Ti2GeSi3 (space group #59), dilute Sb impurity | r2SCAN (remark: it replaces Si; with a chemical potential of -0.05 eV for the replaced atom) | impurity solution energy relative to its pure element: 1.39 eV
rhombohedral Sb (space group R-3m), dilute Si solute | r2SCAN+rVV10 (remark: it replaces Sb) | impurity solution energy relative to its pure element: 0.69 eV | ΔH_sol at saturation: 0.69 eV | volume change ΔV: -14.6 Å³ per solute atom
YB6 (space group Pm-3m), dilute Ti solute on Y's site | r2SCAN (remark: with a chemical potential of -3.23 eV for the replaced atom) | impurity solution energy relative to its pure element: -0.33 eV
scandium monogermanide (space group #63), dilute La impurity | r2SCAN (remark: it replaces Sc; with a chemical potential of -1.79 eV for the replaced atom) | impurity solution energy relative to its pure element: -0.85 eV
Ti3InN (space group Pm-3m), dilute Zr solute | r2SCAN (remark: it replaces Ti; with a chemical potential of -0.16 eV for the replaced atom) | impurity solution energy relative to its pure element: -0.06 eV
CuAu-type PtNi, dilute Ta impurity | r2SCAN (remark: it replaces Ni; with a chemical potential of -0.16 eV for the replaced atom) | impurity solution energy relative to its pure element: -2.39 eV
awaruite (Ni3Fe), dilute Zr impurity | r2SCAN (remark: it replaces Fe; with a chemical potential of -0.51 eV for the replaced atom) | impurity solution energy relative to its pure element: -0.77 eV
delta-Al3FeSi2 (space group #60), dilute boron dopant on a silicon site | r2SCAN (remark: with a chemical potential of 0.0 eV for the replaced atom) | impurity solution energy relative to its pure element: 1.47 eV